{"compound": "amorphous In-Ga-Zn oxide (In:Ga:Zn = 2:1:3)", "system": "O atom (bonded to 1 In and 3 Zn; 2.65 Å from the defect) at an O vacancy holding one H (charge -1; as H on metal; the missing O was bonded to 2 In and 2 Zn; nearest metals Zn at 1.7 Å, In at 1.8 Å, Zn at 2.0 Å, In at 2.4 Å and In at 3.5 Å)", "method": "r2SCAN meta-GGA", "remark": "not checked against measurements; a learned potential made the glass; it may ionize in a larger cell; metals trap two of the electrons, and in HSE06 such forms are almost never as stable as charge +1; without the cell's charged background, about 0.2 eV higher per unit of positive charge; with the core hole its sign may differ", "initial-state contribution to the O 1s binding energy shift from the average over O atoms in the defect-free film [eV]": 0.16, "initial-state chemical shift of the O 1s XPS binding energy from the same atom's defect-free value [eV]": 0.02}